With LAK on r2SCAN geometries, we obtain for ZnO (P63mc) with Bi on 1.39% of the Zn sites (5.9×10²⁰ cm⁻³) (periodic array of neutral dopants, at the undoped r2SCAN lattice, no spin-orbit coupling) (remark: not checked against measurements) an ε_F − ε_c of 0.717 eV. Calculations on polar orthorhombic (Pca21) ZrO2 with Ga on 6.25% of the cation sites and compensating vacancies on 1.56% of the O sites ((001) film at -3% biaxial strain, one quasi-random Zr30Ga2O63 cell, lowest unconstrained path found for polarization reversal in 32 formula units) with r2SCAN+rVV10 (remark: not checked against measurements; the path passes a structure below both polar states) yield an energy barrier for polarization reversal of 27.6 meV per formula unit. With r2SCAN with semicore states, we obtain for an O atom (bonded to 1 Ga and 3 Zn at 1.84 to 2.10 Å) in amorphous Ga-Zn-O with Ga:Zn = 2:1 (non-defective cell, melt-quench realization 6) (remark: such values missed their lab check; a learned potential made the glass) a ¹⁷O quadrupole coupling C_Q (eQV_zz/h) of -2.65 MHz. Calculations on dissolved Fe in WC (P-6m2) (rich limits set by the pure elements or spontaneous vacancies, ignoring other compounds) with optB86b-vdW on r2SCAN geometries (remark: not checked against measurements) yield an activation energy for interstitial diffusion at equilibrium under W-rich conditions, referenced to the most stable site of 6.78 eV and an activation energy for interstitial diffusion at equilibrium under C-rich conditions, referenced to the most stable site of 7.27 eV. With ωB97M-V/SMD//B3LYP-D4, we obtain for Sn–O bond cleavage in Sn(CH3)2(OH)-OSn(OH)2CH3 (tin-oxo photoresist cluster model) by HCl in aqueous solution (3 extra explicit H2O, [preassociated etchant] = 1 M, via initial coordination of the entering group to the metal) (remark: this method missed its lab check; the change with temperature is unreliable; the vibrations don't confirm a saddle; a lower path may exist; the metal has fewer neighbors than in many solids, so may react far more easily than its film; the metal may hold too few waters; ωB97M-V's barriers on metals are below measured ones; forms with a further bridge, which can be much lower, were left out) a maximum Gibbs energy rise from the reactants or any minimum to a later transition state at 80 °C of 23.6 kJ/mol and a log10(k_Eyring/s⁻¹) per bond at 80 °C with 1 mol/L pre-associated etchant of 9.4. Calculations on an O atom (bonded to 4 In; 3.31 Å from the defect) at interstitial H (charge -1; as a hydroxyl; nearest metals In at 2.5 Å, In at 2.6 Å, In at 2.6 Å, In at 2.7 Å and In at 3.0 Å) in In2O3 in the amorphous phase with HSE06 on r2SCAN geometries (remark: such values missed their lab check; a learned potential made the glass; it may ionize in a larger cell; metals trap two of the electrons, and in HSE06 such forms are almost never as stable as charge +1; includes a lasting rearrangement of the glass) yield a ¹⁷O quadrupole coupling C_Q (eQV_zz/h) of 3.23 MHz. Calculations on Ir(C2H4)2(acac) adsorbed on Ir(111) precovered with 7.4 O per nm² (1.61 nm² cell, acac: acetylacetonate) with rev-vdW-DF2 (remark: this method missed its lab check on clean surfaces) yield an adsorbate binding energy (negative = attractive) of -1.64 eV. With DD-PBE0, we obtain for substitutional F on the O site in amorphous In-Ga-O (In:Ga = 1:2) (at an O site with original bond lengths of 1.90, 1.90 and 1.97 Å (Ga–O) and 2.54 Å (In–O)) (remark: a learned potential made the glass; not checked against measurements; one site in one model) a Fermi level, counted upwards from the conduction band minimum, at which the ion takes two electrons and parts into a neutral O vacancy and a distant ion (charge +1) of 0.03 eV.